Relaxed structures from a DFT study of interstitial H at the 90° Shockley partial in Si (Fd-3m)

They can include metastable forms and reference structures, such as a clean host or a free molecule. Learned potentials proposed many of the starting structures, and made any amorphous part.

The defect in the dipole's cell (HSi576, net moment 1 μB), relaxed in r2SCAN:
577
Lattice="18.8433 -18.9121 -0.0004 21.0148 18.9121 -0.0003 0 0 15.3992" pbc="T T T"
Si 16.457 -12.989 0.046
Si 23.084 -12.988 0.044
Si 18.672 -12.2 0.039
Si 25.256 -12.154 0.037
Si 11.93 -9.85 0.032
Si 14.169 -9.049 0
Si 9.705 -5.787 0.048
Si 30.72 5.794 0.043
Si 32.951 6.663 0.048
Si 26.254 9.059 0.004
Si 21.785 9.853 -0.002
Si 28.494 9.858 0.034
Si 15.175 12.162 0.029
Si 21.755 12.213 0.038
Si 17.346 13 0.038
Si 23.969 13.001 0.048
Si 21.008 -16.149 0.1
Si 16.556 -15.349 0.087
Si 7.475 -6.655 0.052
Si 9.695 -3.371 0.069
Si 31.837 -2.944 0.087
Si 5.068 -2.746 0.108
Si 35.359 2.757 0.099
Si 8.646 2.899 0.129
Si 30.733 3.376 0.059
Si 4.34 3.571 0.101
Si 17.251 15.352 0.088
Si 23.872 15.361 0.091
Si 19.426 16.163 0.094
Si 37.955 -0.391 0.179
Si 2.483 0.406 0.19
Si 35.699 0.401 0.233
Si 4.739 -0.39 0.259
Si 31.491 -0.651 0.388
Si 9.089 0.62 0.533
Si 29.27 -0.718 1.168
Si 11.357 0.629 1.425
Si 15.74 -0.397 1.693
Si 24.663 0.415 1.701
Si 26.379 -5.905 1.848
Si 26.449 -3.56 1.806
Si 13.148 -3.474 1.825
Si 19.9 -3.541 1.83
Si 28.677 -2.895 1.79
Si 15.448 -2.742 1.82
Si 22.136 -2.734 1.821
Si 22.404 -0.383 1.763
Si 18.001 0.394 1.758
Si 18.282 2.743 1.819
Si 24.964 2.757 1.832
Si 11.774 2.911 1.785
Si 27.264 3.48 1.837
Si 13.989 3.596 1.804
Si 20.518 3.551 1.832
Si 14.052 5.934 1.843
Si 15.293 -9.84 1.929
Si 21.95 -9.839 1.919
Si 28.521 -9.795 1.866
Si 17.525 -9.055 1.917
Si 24.147 -9.029 1.909
Si 30.741 -6.787 1.858
Si 17.559 -6.692 1.876
Si 24.172 -6.683 1.87
Si 13.084 -5.855 1.879
Si 19.792 -5.9 1.869
Si 20.629 5.91 1.87
Si 27.335 5.863 1.888
Si 16.259 6.701 1.866
Si 22.861 6.703 1.88
Si 9.685 6.801 1.861
Si 16.283 9.044 1.905
Si 22.897 9.066 1.919
Si 11.905 9.809 1.865
Si 18.478 9.853 1.916
Si 25.129 9.851 1.932
Si 17.695 -16.141 2.02
Si 19.892 -15.347 2.017
Si 13.088 -13.022 1.98
Si 19.788 -12.991 1.97
Si 15.316 -12.212 1.966
Si 21.985 -12.194 1.963
Si 10.813 -9.027 1.958
Si 10.827 -6.621 1.96
Si 32.924 -5.995 1.963
Si 6.319 -5.885 1.982
Si 32.878 -3.668 2.029
Si 6.246 -3.512 2.02
Si 34.999 -2.76 2.023
Si 8.466 -2.647 2.03
Si 31.949 2.648 2.018
Si 5.438 2.77 2.037
Si 34.173 3.516 2.013
Si 7.566 3.663 2.041
Si 7.507 5.994 1.968
Si 29.595 6.625 1.958
Si 29.609 9.032 1.959
Si 18.444 12.207 1.958
Si 25.106 12.222 1.967
Si 20.641 13.004 1.968
Si 20.538 15.36 2.013
Si 22.734 16.154 2.023
Si 1.413 -0.398 2.107
Si 39.02 0.411 2.101
Si 34.629 -0.412 2.18
Si 5.806 0.423 2.208
Si 32.341 0.304 2.326
Si 8.085 -0.31 2.392
H 28.823 0.196 2.438
Si 12.371 -0.304 3.42
Si 14.664 0.405 3.593
Si 29.664 -3.743 3.745
Si 25.418 -2.749 3.733
Si 12.024 -2.646 3.741
Si 19.075 -0.4 3.69
Si 25.625 -0.396 3.655
Si 21.327 0.41 3.697
Si 14.995 2.748 3.721
Si 17.217 3.538 3.747
Si 10.772 3.759 3.736
Si 18.638 -9.842 3.847
Si 25.227 -9.821 3.838
Si 14.167 -9.05 3.849
Si 20.852 -9.048 3.838
Si 27.423 -9.045 3.792
Si 14.196 -6.669 3.809
Si 20.882 -6.691 3.799
Si 27.426 -6.724 3.775
Si 29.646 -6.05 3.772
Si 16.451 -5.903 3.796
Si 23.096 -5.887 3.79
Si 16.55 -3.54 3.752
Si 23.195 -3.532 3.753
Si 18.811 -2.752 3.751
Si 27.799 0.449 3.778
Si 28.349 2.738 3.811
Si 21.602 2.761 3.755
Si 23.861 3.554 3.762
Si 17.323 5.894 3.787
Si 23.967 5.916 3.802
Si 10.779 6.064 3.774
Si 12.998 6.739 3.772
Si 19.537 6.7 3.799
Si 26.221 6.683 3.817
Si 13.003 9.059 3.791
Si 19.571 9.058 3.837
Si 15.202 9.829 3.836
Si 21.785 9.853 3.848
Si 21.007 -16.15 3.95
Si 16.553 -15.349 3.936
Si 16.455 -12.99 3.896
Si 23.083 -12.989 3.894
Si 18.67 -12.202 3.888
Si 25.256 -12.155 3.887
Si 11.927 -9.852 3.882
Si 7.475 -6.655 3.901
Si 9.706 -5.787 3.897
Si 9.696 -3.371 3.918
Si 35.356 2.756 3.949
Si 30.719 3.371 3.918
Si 30.712 5.792 3.896
Si 32.945 6.66 3.899
Si 26.253 9.062 3.852
Si 28.494 9.858 3.883
Si 15.174 12.161 3.883
Si 21.755 12.213 3.887
Si 17.345 13.001 3.888
Si 23.97 13.001 3.898
Si 17.249 15.353 3.941
Si 23.873 15.361 3.94
Si 19.424 16.162 3.945
Si 31.791 -2.886 3.957
Si 5.069 -2.746 3.958
Si 37.947 -0.393 4.03
Si 2.483 0.405 4.04
Si 8.646 2.899 3.978
Si 4.34 3.57 3.951
Si 4.74 -0.391 4.109
Si 35.689 0.4 4.087
Si 31.311 -0.608 4.307
Si 9.09 0.62 4.382
Si 29.071 -0.621 5.337
Si 11.358 0.629 5.275
Si 15.739 -0.396 5.543
Si 28.642 -2.905 5.641
Si 22.363 -0.383 5.638
Si 17.999 0.394 5.609
Si 24.604 0.42 5.601
Si 11.774 2.911 5.635
Si 28.521 -9.795 5.715
Si 30.74 -6.787 5.707
Si 17.557 -6.693 5.727
Si 24.162 -6.693 5.72
Si 13.085 -5.854 5.729
Si 19.789 -5.902 5.72
Si 26.369 -5.925 5.698
Si 26.428 -3.587 5.666
Si 13.148 -3.473 5.674
Si 19.895 -3.543 5.682
Si 15.448 -2.742 5.67
Si 22.128 -2.736 5.677
Si 18.281 2.742 5.669
Si 24.952 2.764 5.69
Si 27.24 3.54 5.729
Si 13.989 3.595 5.654
Si 20.516 3.551 5.684
Si 14.053 5.933 5.693
Si 20.628 5.91 5.72
Si 16.259 6.7 5.717
Si 22.86 6.704 5.731
Si 9.686 6.801 5.71
Si 11.905 9.809 5.713
Si 13.089 -13.02 5.829
Si 19.786 -12.993 5.819
Si 15.316 -12.211 5.815
Si 21.983 -12.197 5.813
Si 15.292 -9.84 5.779
Si 21.946 -9.843 5.768
Si 17.524 -9.056 5.767
Si 10.814 -9.024 5.809
Si 24.142 -9.036 5.758
Si 10.827 -6.619 5.81
Si 32.919 -5.982 5.808
Si 6.319 -5.885 5.832
Si 27.323 5.905 5.758
Si 7.508 5.995 5.818
Si 29.594 6.634 5.813
Si 16.284 9.043 5.755
Si 29.61 9.037 5.81
Si 22.897 9.067 5.769
Si 18.478 9.853 5.766
Si 25.129 9.852 5.782
Si 18.444 12.208 5.807
Si 25.107 12.222 5.817
Si 20.641 13.004 5.818
Si 17.694 -16.142 5.869
Si 19.891 -15.348 5.866
Si 32.863 -3.65 5.874
Si 6.247 -3.512 5.869
Si 34.992 -2.759 5.873
Si 8.467 -2.648 5.879
Si 39.017 0.41 5.949
Si 31.953 2.654 5.872
Si 5.439 2.771 5.886
Si 34.176 3.52 5.861
Si 7.567 3.663 5.89
Si 20.538 15.36 5.863
Si 22.734 16.154 5.872
Si 1.411 -0.398 5.957
Si 34.612 -0.413 6.028
Si 5.808 0.424 6.057
Si 8.087 -0.31 6.24
Si 32.322 0.308 6.182
Si 12.371 -0.304 7.271
Si 28.035 0.325 7.293
Si 14.664 0.405 7.444
Si 19.06 -0.399 7.549
Si 25.739 -0.391 7.462
Si 27.422 -9.048 7.643
Si 20.883 -6.69 7.649
Si 27.425 -6.729 7.626
Si 29.645 -6.054 7.622
Si 16.451 -5.903 7.647
Si 23.097 -5.886 7.64
Si 29.652 -3.75 7.587
Si 16.549 -3.54 7.603
Si 23.199 -3.53 7.602
Si 18.809 -2.752 7.604
Si 25.419 -2.735 7.58
Si 12.025 -2.646 7.591
Si 21.304 0.414 7.564
Si 14.995 2.748 7.571
Si 28.393 2.666 7.606
Si 21.595 2.764 7.611
Si 17.217 3.536 7.597
Si 23.854 3.558 7.619
Si 10.772 3.759 7.585
Si 17.324 5.891 7.636
Si 10.779 6.064 7.623
Si 12.998 6.739 7.622
Si 19.537 6.699 7.649
Si 13.003 9.059 7.64
Si 16.455 -12.989 7.745
Si 23.083 -12.99 7.744
Si 18.67 -12.202 7.738
Si 25.255 -12.156 7.736
Si 11.929 -9.848 7.732
Si 18.638 -9.842 7.697
Si 25.226 -9.823 7.688
Si 14.168 -9.048 7.699
Si 20.852 -9.048 7.688
Si 14.197 -6.668 7.659
Si 9.706 -5.786 7.747
Si 30.717 5.798 7.746
Si 23.962 5.921 7.656
Si 26.212 6.702 7.682
Si 32.949 6.665 7.749
Si 19.572 9.057 7.686
Si 26.249 9.075 7.711
Si 15.2 9.833 7.682
Si 21.786 9.853 7.698
Si 28.494 9.861 7.735
Si 15.172 12.167 7.727
Si 21.756 12.212 7.736
Si 17.344 13.001 7.737
Si 23.971 13.001 7.747
Si 21.008 -16.15 7.798
Si 16.554 -15.349 7.786
Si 7.475 -6.653 7.752
Si 9.696 -3.37 7.768
Si 31.779 -2.887 7.809
Si 5.071 -2.746 7.806
Si 35.357 2.756 7.798
Si 8.646 2.899 7.828
Si 30.726 3.382 7.763
Si 4.34 3.57 7.8
Si 17.247 15.354 7.788
Si 23.875 15.36 7.789
Si 19.423 16.163 7.794
Si 37.943 -0.393 7.878
Si 2.487 0.405 7.885
Si 35.681 0.399 7.933
Si 4.743 -0.39 7.956
Si 31.325 -0.607 8.186
Si 9.089 0.62 8.232
Si 29.065 -0.61 9.132
Si 11.357 0.629 9.125
Si 15.734 -0.396 9.398
Si 24.666 0.408 9.411
Si 26.371 -5.92 9.546
Si 26.436 -3.581 9.509
Si 13.147 -3.474 9.525
Si 19.899 -3.541 9.532
Si 28.651 -2.894 9.485
Si 15.447 -2.742 9.522
Si 22.135 -2.733 9.524
Si 22.405 -0.383 9.467
Si 17.992 0.395 9.467
Si 18.279 2.743 9.522
Si 24.967 2.754 9.529
Si 11.774 2.911 9.485
Si 27.269 3.488 9.539
Si 13.988 3.595 9.504
Si 20.513 3.553 9.538
Si 14.052 5.933 9.542
Si 15.294 -9.838 9.628
Si 21.948 -9.842 9.618
Si 28.521 -9.796 9.565
Si 17.526 -9.054 9.617
Si 24.143 -9.035 9.608
Si 30.741 -6.789 9.557
Si 17.559 -6.691 9.577
Si 24.166 -6.691 9.569
Si 13.084 -5.854 9.58
Si 19.792 -5.9 9.57
Si 20.626 5.912 9.572
Si 27.335 5.869 9.588
Si 16.259 6.699 9.564
Si 22.858 6.706 9.585
Si 9.686 6.799 9.56
Si 16.285 9.041 9.599
Si 22.896 9.069 9.621
Si 11.905 9.807 9.563
Si 18.479 9.852 9.614
Si 25.126 9.859 9.638
Si 17.697 -16.14 9.717
Si 19.894 -15.347 9.715
Si 13.092 -13.017 9.678
Si 19.787 -12.991 9.669
Si 15.319 -12.209 9.665
Si 21.985 -12.196 9.662
Si 10.814 -9.025 9.659
Si 10.827 -6.62 9.661
Si 32.921 -5.985 9.656
Si 6.319 -5.884 9.683
Si 32.864 -3.653 9.719
Si 6.247 -3.511 9.72
Si 34.993 -2.76 9.722
Si 8.467 -2.647 9.729
Si 31.959 2.657 9.719
Si 5.438 2.77 9.736
Si 34.181 3.523 9.711
Si 7.566 3.662 9.74
Si 7.507 5.994 9.668
Si 29.595 6.631 9.66
Si 29.609 9.035 9.66
Si 18.446 12.206 9.654
Si 25.105 12.227 9.671
Si 20.643 13.003 9.665
Si 20.542 15.359 9.708
Si 22.738 16.154 9.72
Si 1.419 -0.398 9.801
Si 39.028 0.413 9.789
Si 34.625 -0.413 9.884
Si 5.806 0.423 9.907
Si 32.34 0.315 10.047
Si 8.086 -0.31 10.091
Si 12.368 -0.304 11.122
Si 28.045 0.317 11.118
Si 25.751 -0.391 11.308
Si 14.66 0.405 11.296
Si 29.657 -3.747 11.432
Si 25.43 -2.735 11.427
Si 12.023 -2.646 11.442
Si 19.079 -0.4 11.393
Si 21.335 0.41 11.399
Si 14.993 2.749 11.422
Si 17.215 3.539 11.448
Si 10.771 3.759 11.436
Si 18.64 -9.84 11.547
Si 25.227 -9.822 11.538
Si 14.169 -9.048 11.549
Si 20.855 -9.046 11.538
Si 27.423 -9.047 11.492
Si 14.198 -6.667 11.509
Si 20.886 -6.688 11.499
Si 27.427 -6.727 11.474
Si 29.647 -6.052 11.47
Si 16.452 -5.902 11.497
Si 23.101 -5.883 11.489
Si 16.551 -3.539 11.453
Si 23.206 -3.527 11.451
Si 18.813 -2.751 11.453
Si 28.398 2.657 11.451
Si 21.606 2.761 11.456
Si 23.867 3.551 11.461
Si 17.321 5.895 11.487
Si 23.969 5.914 11.502
Si 10.778 6.064 11.474
Si 12.998 6.738 11.472
Si 19.535 6.701 11.5
Si 26.223 6.68 11.517
Si 13.004 9.058 11.489
Si 19.57 9.059 11.537
Si 15.204 9.824 11.528
Si 21.784 9.854 11.549
Si 21.007 -16.15 11.649
Si 16.56 -15.345 11.635
Si 16.459 -12.986 11.595
Si 23.083 -12.99 11.594
Si 18.674 -12.199 11.588
Si 25.255 -12.156 11.587
Si 11.93 -9.848 11.582
Si 7.475 -6.654 11.602
Si 9.705 -5.787 11.597
Si 9.695 -3.371 11.618
Si 35.365 2.761 11.645
Si 30.731 3.381 11.61
Si 30.719 5.797 11.595
Si 32.95 6.665 11.598
Si 26.254 9.061 11.554
Si 28.494 9.859 11.584
Si 15.18 12.154 11.567
Si 21.755 12.214 11.587
Si 17.349 12.997 11.584
Si 23.969 13.004 11.6
Si 17.258 15.349 11.631
Si 23.873 15.362 11.641
Si 19.431 16.161 11.639
Si 31.789 -2.896 11.659
Si 5.069 -2.746 11.657
Si 37.968 -0.392 11.718
Si 2.483 0.405 11.737
Si 8.645 2.899 11.678
Si 4.34 3.57 11.65
Si 4.74 -0.39 11.808
Si 35.722 0.407 11.767
Si 31.344 -0.614 12.036
Si 9.088 0.621 12.083
Si 29.075 -0.613 12.958
Si 11.355 0.629 12.976
Si 15.739 -0.396 13.243
Si 28.663 -2.894 13.335
Si 22.416 -0.384 13.317
Si 18.001 0.395 13.308
Si 24.682 0.408 13.263
Si 11.773 2.911 13.335
Si 28.521 -9.795 13.416
Si 30.744 -6.79 13.403
Si 17.561 -6.69 13.427
Si 24.168 -6.688 13.419
Si 13.085 -5.854 13.429
Si 19.794 -5.899 13.419
Si 26.375 -5.918 13.396
Si 26.445 -3.58 13.357
Si 13.148 -3.474 13.375
Si 19.903 -3.54 13.381
Si 15.448 -2.742 13.371
Si 22.14 -2.733 13.372
Si 18.282 2.744 13.369
Si 24.973 2.754 13.379
Si 27.274 3.485 13.387
Si 13.987 3.596 13.354
Si 20.518 3.551 13.383
Si 14.052 5.934 13.393
Si 20.628 5.91 13.42
Si 27.338 5.865 13.437
Si 16.258 6.701 13.416
Si 22.861 6.703 13.43
Si 9.685 6.801 13.411
Si 11.906 9.807 13.412
Si 13.096 -13.014 13.528
Si 19.787 -12.991 13.519
Si 15.322 -12.207 13.515
Si 21.985 -12.195 13.513
Si 15.296 -9.837 13.478
Si 21.949 -9.841 13.468
Si 17.528 -9.053 13.467
Si 10.814 -9.025 13.508
Si 24.145 -9.033 13.458
Si 10.827 -6.62 13.51
Si 32.932 -6.006 13.496
Si 6.318 -5.885 13.532
Si 32.894 -3.683 13.548
Si 7.507 5.995 13.518
Si 29.597 6.629 13.509
Si 16.283 9.044 13.453
Si 29.61 9.034 13.509
Si 22.897 9.066 13.469
Si 25.129 9.85 13.483
Si 18.478 9.853 13.466
Si 18.444 12.207 13.506
Si 25.106 12.221 13.518
Si 20.641 13.005 13.517
Si 17.696 -16.14 13.569
Si 19.893 -15.347 13.566
Si 6.246 -3.512 13.57
Si 35.01 -2.765 13.562
Si 8.466 -2.648 13.579
Si 39.023 0.412 13.647
Si 31.97 2.662 13.563
Si 5.438 2.771 13.586
Si 34.188 3.527 13.56
Si 7.566 3.663 13.59
Si 20.539 15.36 13.561
Si 22.735 16.155 13.572
Si 1.415 -0.397 13.656
Si 34.675 -0.412 13.706
Si 32.419 0.329 13.841
Si 5.805 0.424 13.758
Si 8.085 -0.31 13.941
Si 28.052 0.329 14.928
Si 12.371 -0.304 14.97
Si 14.664 0.405 15.143
Si 19.078 -0.4 15.239
Si 25.764 -0.394 15.165
Si 21.331 0.41 15.242
Si 27.424 -9.043 15.344
Si 20.887 -6.688 15.349
Si 27.43 -6.721 15.326
Si 29.652 -6.053 15.318
Si 16.452 -5.902 15.346
Si 23.102 -5.882 15.339
Si 29.679 -3.747 15.279
Si 16.551 -3.539 15.301
Si 23.208 -3.526 15.301
Si 18.813 -2.751 15.301
Si 25.432 -2.734 15.273
Si 12.024 -2.646 15.291
Si 14.995 2.748 15.27
Si 28.405 2.66 15.307
Si 21.605 2.761 15.304
Si 17.217 3.538 15.296
Si 23.866 3.552 15.307
Si 10.771 3.759 15.285
Si 17.323 5.894 15.336
Si 10.778 6.065 15.323
Si 12.998 6.74 15.322
Si 19.537 6.7 15.348
Si 13.003 9.06 15.341
Si 18.64 -9.84 15.397
Si 25.228 -9.82 15.388
Si 20.855 -9.046 15.388
Si 14.198 -6.668 15.359
Si 23.968 5.914 15.351
Si 26.223 6.678 15.366
Si 19.571 9.058 15.386
Si 15.202 9.83 15.383
